Calculations on the reaction C8H11O3Si* + H* → C8H12O3Si at a full inhibitor layer of trimethoxy(phenyl)silane (bound by SiPh(OMe)3 + H* → SiC8H11O2* + CH4O; 2.5 per nm²) on amorphous HfO<sub>2</sub> with 6.7×10¹⁴ OH/cm² (surface cell area 1.19 nm²) with transition-state theory on HSE06-D3(BJ)//r2SCAN+rVV10 (remark: r2SCAN+rVV10 missed its lab check on layers' densities and losses; an unconfirmed saddle; one patch of a glass that a learned potential made; the loss may only thin the layer; with estimated vibrations) yield a log10 of the net rate per site in s⁻¹, ignoring competing reactions (150 °C) of -3.6, a log10 of the net rate per site in s⁻¹, ignoring competing reactions (250 °C) of 1.2, a log10 of the net rate per site in s⁻¹, ignoring competing reactions (350 °C) of 4.0 and a log10 of the net rate per site in s⁻¹, ignoring competing reactions (450 °C) of 5.3.

With transition-state theory on optB88-vdW//r2SCAN+rVV10, we obtain for the reaction MoCl5 → MoCl4* + Cl* at a full inhibitor layer of CF3C2H4SH (bound by CF3C2H4SH → C3H4SF3* + ½ H2; 5.6 per nm²), less one molecule per cell, on clean TiN(100) (supercell area 1.78 nm², p<sub>gas</sub> = 10 Pa) (remark: not checked against measurements; a product has no bond to the surface, and might desorb; with estimated vibrations) a log10 of the reverse rate constant in s⁻¹ (400 °C) of -0.6.

With transition-state theory on optB88-vdW//r2SCAN+rVV10, we obtain for the reaction Y(MeCp)3 → C18H20Y* + H* (by C-H scission; Y(MeCp)3 = tris(methylcyclopentadienyl)yttrium) on clean (110) facet of W (supercell area 1.13 nm², p<sub>gas</sub> = 10 Pa) (remark: r2SCAN+rVV10 missed its lab check on sticking probabilities; crowded by its periodic images; the adsorbed molecule has a nearly broken bond) a log10 of the net rate per site in s⁻¹, ignoring competing reactions (150 °C) of 4.2, a log10 of the net rate per site in s⁻¹, ignoring competing reactions (250 °C) of 4.1, a log10 of the net rate per site in s⁻¹, ignoring competing reactions (350 °C) of 4.1 and a log10 of the net rate per site in s⁻¹, ignoring competing reactions (450 °C) of 4.0.

Calculations on the reaction Hf(MeCp)2Me(OMe) → Hf(MeCp)2(OMe)* + Me* (opening one of the surface's Si-O bonds; Hf(MeCp)2Me(OMe) = methoxo(methyl)bis(methylcyclopentadienyl)hafnium) on dried amorphous SiO2, with strained, exposed Si and 1.4 free OH per nm² (1.45 nm² cell) with HSE06-D3(BJ)//r2SCAN+rVV10 (remark: r2SCAN+rVV10 missed its lab check on barriers; a higher saddle may lie on the way; one patch of a glass that a learned potential made; the slab has a lower form) yield an activation barrier (from the adsorbed state) of 0.86 eV and a transition-state energy (relative to the separated reactants) of -1.37 eV.

With optB88-vdW//r2SCAN+rVV10, we obtain for the reaction Mn(EtCp)2 → Mn(EtCp)* + EtCp* (Mn(EtCp)2 = bis(ethylcyclopentadienyl)manganese) on bare Ru(0001) (1.01 nm² cell) (remark: not checked against measurements; the gas's spin state is unsure) a reaction energy (from the separated reactants to the adsorbed products) of -5.06 eV.

Calculations on the reaction Ru(cymene)(chd) → C16H21Ru* + H* (by C-H scission, and then H2O leaves to the gas, taking the surface's OH with it; Ru(cymene)(chd) = (1,3-cyclohexadiene)(p-cymene)ruthenium) on wurtzite CoO(0001) with 5.7 bridging OH per nm² (a model of cobalt's native oxide) (1.40 nm² cell) with r2SCAN+rVV10 yield a Bader charge of the reacting Co atom at the transition state of 1.23 e, a Bader charge of the reacting O atom at the transition state of -1.22 e, a Bader charge of the reacting C atom at the transition state of -0.45 e and a Bader charge of the reacting H atom at the transition state of 0.44 e.

With transition-state theory on HSE06-D3(BJ)//r2SCAN+rVV10, we obtain for the reaction Ru(C5H5)(CO)2* + H2 → RuH(C5H5)(CO)2* + H* (with that H on an atom that held the fragment) on β-Si3N4(0001) with 6.0 OH and 6.0 NH per nm², carrying the product of O-H* + RuCpEt(CO)2 → O-Ru(C5H5)(CO)2* + C2H6 (supercell area 1.50 nm², p<sub>gas</sub> = 10 Pa) (remark: not checked against measurements; the slab has a lower form) a Arrhenius activation energy of the reaction from the adsorbed state (250 °C) of 1.48 eV, a log10 of the rate constant of the reaction from the adsorbed state in s⁻¹ (250 °C) of -2.8 and a log10 of the reaction probability per collision (250 °C) of -15.6.

With transition-state theory on optB88-vdW//r2SCAN+rVV10, we obtain for the reaction MoCl5 → MoCl4* + Cl* (opening one of the surface's Si-Ge bonds) on H-terminated Si<sub>0.5</sub>Ge<sub>0.5</sub>(100)-(2×1) (one H per dimer atom) (supercell area 1.22 nm², p<sub>gas</sub> = 10 Pa) (remark: r2SCAN+rVV10 missed its lab check on sticking probabilities; a higher saddle may lie on the way; its electronic state is in doubt; one random arrangement of the alloy; other bonds change too; with estimated vibrations) a log10 of the rate constant of the reaction from the adsorbed state in s⁻¹ (250 °C) of 3.0.

With r2SCAN+rVV10, we obtain for the reaction RuCp2 → Ru(C5H5)* + C5H5* (RuCp2 = bis(cyclopentadienyl)ruthenium) on clean a-Al<sub>2</sub>O<sub>3</sub> surface (surface cell area 1.11 nm²) (remark: this method missed its lab check on barriers; a lower path may exist; includes a rearrangement of the surface; one patch of a glass that a learned potential made) an activation barrier (from the adsorbed state) of 2.62 eV.

With optB88-vdW//r2SCAN+rVV10, we obtain for the reaction [C6H6N]* + MoO2Cl2 → Cl* + [C6H6N]MoO2Cl at a full inhibitor layer of aniline (bound by aniline + OH* → C6H6N* + H2O; 3.3 per nm²), less one molecule per cell, on hydroxylated (0001) surface of hexagonal La<sub>2</sub>O<sub>3</sub> with 10.0 OH groups per nm² (surface cell area 1.20 nm²) (remark: not checked against measurements; from a constrained structure, not a true saddle; the products lie above the transition state; the slab has a lower form; the surface has many forms, and lower ones may exist) a transition-state energy (relative to the separated reactants) of -1.36 eV.

Calculations on HfCl4 adsorbed on a full inhibitor layer of trimethoxy(propyl)silane (bound by Si(nPr)(OMe)3 + H* → SiC5H13O2* + CH4O; 2.0 per nm²) on amorphous WO<sub>3</sub> surface bearing 4.1 OH groups per square nanometer, a model of the native oxide on W metal (surface cell area 1.46 nm²) with HSE06-D3(BJ)//r2SCAN+rVV10 (remark: not checked against measurements; one patch of a glass that a learned potential made) yield a molecular adsorption energy (negative if bound) of -0.98 eV.

Calculations on the reaction MoCl5 → MoCl4* + Cl* at a full inhibitor layer of butyltrihydroxysilane (bound by Si(nBu)(OH)3 → SiC4H11O3* + ½ H2; 5.2 per nm²), less one molecule per cell, on bare Mo(110) (1.54 nm² cell, gas at 10 Pa) with transition-state theory on optB88-vdW//r2SCAN+rVV10 (remark: not checked against measurements; each molecule is taken to wait as the bound ion; from a constrained structure, not a true saddle; the adsorbed precursor is ionized, so this holds only at about one per cell; the product can fall back, so it assumes a further step that takes 1 s; the reference layer relaxed to a lower form; the top is only an upper limit; the top may be a constrained point on the way into the layer; with estimated vibrations) yield a log10 of the net rate per site in s⁻¹, ignoring competing reactions (250 °C) of -6.2, a log10 of the net rate per site in s⁻¹, ignoring competing reactions (400 °C) of -6.0 and a log10 of the net rate per site in s⁻¹, ignoring competing reactions (550 °C) of -7.4.